Simulation summary

splitting of the Hf–N bond of HfF3-NH2 (a molecular model of the oxidised surface of hafnium nitride) on reaction with HCl in water, extra explicit H2O: 3, etchant: 1 mol/L, preassociated, pathway: metal binds incoming ligand first by ωB97M-V/SMD//B3LYP-D4 (remark: this method missed its lab check; includes the metal's uptake of water; the metal may hold too few waters) -> electronic energy of the reactant complex relative to the separated reactants -240.9 kJ/mol, electronic energy of the first transition state relative to the separated reactants (Hf-Cl forms) -230.3 kJ/mol, electronic energy of the intermediate relative to the separated reactants (with the bond whole and a new group other than water on the metal) -244.1 kJ/mol, electronic energy of the second transition state relative to the separated reactants (Hf-N breaks and H transfer) -206.1 kJ/mol, electronic energy of the product complex relative to the separated reactants -259.6 kJ/mol
Si–Si acid hydrolysis of SiH2F-SiH3 (silicon cluster model, aqueous, with H3O⁺), 1 M etchant, 3 more waters treated explicitly, associative channel by ωB97M-V/SMD//B3LYP-D4 (remark: this method missed its lab check; probably too high, as the hydronium must stay beside the bond) -> electronic energy of the reactant complex relative to the separated reactants -23.9 kJ/mol, electronic energy of the intermediate relative to the separated reactants (adduct) -17.0 kJ/mol, electronic energy of the second transition state relative to the separated reactants (Si-Si breaks and 2 H transfers) 89.7 kJ/mol, electronic energy of the product complex relative to the separated reactants -116.3 kJ/mol